DFT results

When a (110)-oriented surface of BiGa2Ge (space group I-42d, No. 122) (10.6 Å thick layer) is calculated with PBEsol, the DOS within ~0.2 eV of EF is 0.379 states/eV per atom.